Computed values

1. HfSiS [P4/nmm]: the RPA on formation and cohesion (on r²SCAN's orbitals) cohesive energy E_coh from ACFDT-RPA 5.73 eV atom⁻¹, RPA energy of formation ΔEf -1.21 eV atom⁻¹